Computed values

Crystal & Space group & Functional & PBEsol Reuss bulk modulus K_R at 300 K [GPa] & measured \\
\hline
Na3YB2O6 & P212121, orthorhombic & PBEsol, Reuss's bound at 300 K & 60.3 & - \\
Zn2Ir3Ge & P-3m1, trigonal & PBEsol, Reuss's bound at 300 K & 235.3 & - \\
Cu3Ru2Ho5 & R-3m, rhombohedral & PBEsol, Reuss's bound at 300 K & 97.4 & - \\
rock-salt scandium antimonide & Fm-3m, cubic & PBEsol, Reuss's bound at 300 K & 70 & bulk modulus 58 GPa \\
niobium diphosphide & C2/m, monoclinic & PBEsol, Reuss's bound at 300 K & 160.5 & - \\
GdCo4B4 & P42/nmc & PBEsol, Reuss's bound at 300 K & 240 & - \\
Hg4SbTe3 & P-43m, cubic & PBEsol, Reuss's bound at 300 K & 40.8 & - \\
AlGe3Si6 & I-4m2, tetragonal & PBEsol, Reuss's bound at 300 K & 78 & - \\